Calculated properties

Pt2Si (I4/mmm), +1.5% uniaxial strain along [001], other dimensions held
functional: CHGNet 0.3.0 (machine-learned potential)
remark: without LO-TO splitting
ω_max(Γ): 208 cm^-1